First-principles data

When aqueous-phase [MoCl<sub>3</sub>(H<sub>2</sub>O)<sub>3</sub>] (octahedral coordination, spin quartet) is calculated with ωB97M-V/SMD//B3LYP-D4 with no outer waters, the HOMO energy is -8.356 eV, the lowest unoccupied molecular orbital (LUMO) energy (state may be diffuse) is 0.452 eV, the implicit-solvent free energy of solvation is -219.1 kJ mol⁻¹ and the μ is 19.90 D.

We ran ωB97M-V/SMD//B3LYP-D4 with no outer waters on aqueous-phase [Sb(C<sub>2</sub>H<sub>4</sub>NO<sub>2</sub>)(OH)<sub>2</sub>(H<sub>2</sub>O)] (roughly square pyramidal, singlet, ligand bound by 1 amine N and 1 carboxyl O; ligand, in any protonation state: glycinate) and found that its HOMO energy is -9.372 eV, its lowest unoccupied molecular orbital (LUMO) energy (state may be diffuse) is 0.823 eV, its implicit-solvent free energy of solvation is -136.2 kJ mol⁻¹ and its μ is 10.82 D.

When [Ti(H<sub>3</sub>SiO<sub>4</sub>)(OH)<sub>2</sub>(H<sub>2</sub>O)<sub>3</sub>]+ in water (distorted octahedral, singlet, ligand bound by 1 O, protonated at O ×3; ligand, in any protonation state: silicate) is calculated with ωB97M-V/SMD//B3LYP-D4 with no outer waters, the HOMO energy is -11.292 eV, the lowest unoccupied molecular orbital (LUMO) energy (state may be diffuse) is 0.129 eV, the implicit-solvent free energy of solvation is -412.6 kJ mol⁻¹ and the dipole moment about the center of mass is 18.39 D.

We ran ωB97M-V/SMD//B3LYP-D4 with no outer waters on [In(C<sub>3</sub>H<sub>4</sub>N<sub>2</sub>)(H<sub>2</sub>O)<sub>5</sub>]³⁺ dissolved in water (octahedral, singlet, ligand bound by 1 ring N, protonated at ring N; ligand, in any protonation state: pyrazole) (remark: a structure keeps a stray imaginary mode) and found that its HOMO energy is -10.257 eV, its lowest unoccupied molecular orbital (LUMO) energy (state may be diffuse) is -0.132 eV, its implicit-solvent free energy of solvation is -1820.9 kJ mol⁻¹ and its dipole moment about the center of mass is 12.36 D.